formula  symmetry  system  method  remark  result
trigonal Hg$_2$Zn$_2$Se$_2$TeS  P3m1, no. 156  2/2 superlattice  r²SCAN  -  density ρ 6.650 g/cm³; nearest-neighbor distance averaged over all atoms 2.509 Å; cell parameter a 4.189 Å; c-axis lattice parameter 27.92 Å; average bond length from Te to its 4 closest atoms 2.740 Å; average bond length from S to its 4 closest atoms 2.516 Å
LaBiTe2F2  P3m1  1 + 1 superlattice  HSE06@PBE  doubtful: differences from other cells or methods may come from unequal k-meshes, smearings or other settings  calculated energy gap 1.69 eV